HSE12 predicts that the (010) surface of AgSbS2 (P2/c) (11.4 Å film) has a theoretical band gap of 1.85 eV. In experiments on bulk AgSbS2 (phase not stated), the band gap is 1.72 eV. HISS gives the W2Ta5(0001) surface (R-3m, No. 166) (19.5 Å film) a theoretical band gap of 0.00 eV.